{"formula": "Gd2NH2", "sg": "No. 164", "xc": "r2SCAN", "largest atomic moment [μB]": 6.90, "magnetisation [T]": 0.00, "size of the spin polarisation at Fermi level [%]": 0.0, "lead of parallel spins over the best other order [meV per magnetic atom]": -1}